Computed values

With HISS+SOC, we obtain for Ca2Ge3O8 in #12 a calculated band-gap energy of 6.09 eV.
With GW (G0W0@r²SCAN), we obtain for Zn6S3SeTe2 in #156 a calculated band-gap energy of 1.43 eV.